Calculated properties

Compound, Symmetry, System, Method, Remark, Highest Γ-point phonon frequency [cm^-1]
TiTaMo2, "P4/mmm, no. 123", in the unit cell of TiTaRu2, PET-OMat-S (machine-learned potential), without LO-TO splitting, 306